Simulation summary

Task: estimate the r²SCAN+U result for LaFe3(BO3)4 in R32.
Answer: shear modulus 54.0 GPa, E 147 GPa, negative ratio of transverse to axial strain 0.36, theoretical density 4.36 g/cc, incompressibility K 165 GPa and elastic anisotropy index Aᵁ 1.5

Q: What does DFT (r2SCAN) give for SrCaMg in #62?
A: The zz component of the Sr electric-field-gradient tensor in its principal axis system is 1.23 ×10²¹ V/m², the EFG asymmetry parameter η at the Sr site is 0.35, the magnitude of e²qQ/h at the Sr site is 9.06 MHz, the highest-frequency Sr NQR line is 1.49 MHz, the zz component of the Ca electric-field-gradient tensor in its principal axis system is -0.04 ×10²¹ V/m² and the zz component of the Mg electric-field-gradient tensor in its principal axis system is -0.11 ×10²¹ V/m².

Task: estimate the DFT (r2SCAN) result for CsAc(TeO3)2 in #15.
Answer: Bader volume averaged over Cs sites 36.4 Å3, Bader volume averaged over Ac sites 21.9 Å3, Bader volume averaged over Te sites 20.9 Å3 and Bader volume averaged over O sites 18.1 Å3

Q: What does DFT (r2SCAN) give for Sr6CaSn3N2 in #65?
A: The real relative permittivity (n² − k²) at 633 nm is 9.5 and the imaginary relative permittivity (2nk) at 633 nm is 9.8.

Q: What does hybrid DFT (HSE06) give for BaSrY4O8 in Pmc21?
A: The theoretical smallest direct band-gap energy Eg,dir is 4.98 eV and the theoretical Eg^SOC is 4.98 eV.

Q: What does DFT (r2SCAN) give for Zr3Se4 in #65?
A: The ħω_p is 4.35 eV, the root mean square (RMS) electron velocity on the Fermi surface is 5.32 ×10⁵ m/s, the ρ·λ is 15.7 ×10⁻¹⁶ Ω m², the minimum plasma frequency is 3.77 eV, the highest plasma frequency ωp in any direction is 5.20 eV and the figure of merit ρλ along the optimal transport axis is 11.7 ×10⁻¹⁶ Ω m².

Q: What does DFT (r2SCAN) give for Ba4SrAl6 in #187?
A: The real relative permittivity (n² − k²) at 633 nm is -0.51 and the imaginary relative permittivity (2nk) at 633 nm is 17.

Q: What does DFT (r2SCAN) give for Sr3AuSn3 in #12 (remark: metallic, and in good metals electrons carry most of the heat)?
A: The Pugh's ratio B/G is 1.51, the longitudinal wave velocity is 3.53 km s⁻¹, the transverse sound velocity is 2.09 km s⁻¹, the mean acoustic wave velocity is 2.32 km s⁻¹, the Debye temperature is 219 K and the amorphous limit of the lattice thermal conductivity is 0.43 W/m-K.

Q: What does r²SCAN+U+rVV10 shifted to the HSE06 gap give for Na3Tl3NiBr8 in R-3m?
A: The static refractive index n(0) is 1.92, the high-frequency dielectric constant ε∞ is 3.68, the refractive index at 589 nm is 1.98, the zero-frequency electronic birefringence Δn(0) is 0.098, the birefringence (λ = 589 nm) is 0.112 and the Abbe no. is 21.

Task: estimate the DFT (r2SCAN) result for Na2InCrS4 in #10.
Answer: hole effective mass along b 0.43 mₑ and mh* along a 4.1 mₑ

Q: What does r²SCAN shifted to the HSE06 gap give for Ba6Ti5OS15 in #20?
A: The theoretical absorption onset relative to the band gap is 0.07 eV, the E_onset (direct absorption, α = 10/μm) is 2.06 eV, the direct contribution to the absorption coefficient at 589 nm is 12 per μm and the theoretical maximum power conversion efficiency of a 0.5 μm thick solar cell from direct absorption is 29.4 %.

Task: estimate the r²SCAN shifted to the HSE06 gap result for CrN2 in #194.
Answer: n⊥c (λ = 589 nm) 5.77 and real part of the refractive index for E ∥ c at 589 nm 5.50